DFT results

When dissociative electron capture by gaseous Si(O)HBr to give SiHBr⁻ and atomic oxygen is calculated with r2SCAN-D4//ωB97X-D3(BJ) (remark: not checked against measurements), the 0 K thermochemical limit for the reaction is 4.67 eV.
We ran r2SCAN-D4//ωB97X-D3(BJ) on the gas-phase dissociative ionization e⁻ + SnMe3(Me-amd) → SnMe3⁺ + Me-amd + 2 e⁻ (Me-amd: N,N'-dimethylacetamidinato) (remark: not checked against measurements) and found that its 0 K thermochemical limit for the reaction is 9.27 eV.
We ran PBE0-D3(BJ)//ωB97X-D3(BJ) on the gas-phase dissociative ionization e⁻ + GeMe3(NSi2H6) → GeMe3 + NSi2H6⁺ (rearranged) + 2 e⁻ (remark: not checked against measurements) and found that its 0 K thermochemical limit for the reaction is 9.91 eV.
We ran r2SCAN-D4//ωB97X-D3(BJ) on the gas-phase dissociative electron attachment e⁻ + Sb(vinyl)3 → Sb(vinyl)2 + C2H3⁻ (remark: not checked against measurements) and found that its 0 K thermochemical limit for the reaction is 1.94 eV.
When the gas-phase dissociative electron attachment e⁻ + WCl3Br2 → WCl3Br⁻ + Br is calculated with ωB97M-V//ωB97X-D3(BJ) (remark: not checked against measurements; far from the other functionals), the 0 K thermochemical limit for the reaction is -0.45 eV.
When the gas-phase dissociative electron attachment e⁻ + InMeI → InMe⁻ + I is calculated with ωB97M-V//ωB97X-D3(BJ) (remark: not checked against measurements), the 0 K thermochemical limit for the reaction is 1.48 eV.
We ran ωB97M-V//ωB97X-D3(BJ) on the gas-phase ion-pair formation e⁻ + Co(CO)2(NO)(CNMe) → Co(CO)2(CNMe)⁺ + NO⁻ + e⁻ (CNMe: methyl isocyanide) (remark: not checked against measurements; far from the other functionals; spin-contaminated) and found that its 0 K thermochemical limit for the reaction is 7.36 eV.
When the gas-phase dissociative electron attachment e⁻ + MoCp2(OH)2 → MoCp(OH)2 + Cp⁻ is calculated with B2GP-PLYP-D3(BJ)//ωB97X-D3(BJ) (remark: not checked against measurements; a ground state's spin is unsure), the 0 K thermochemical limit for the reaction is 1.00 eV.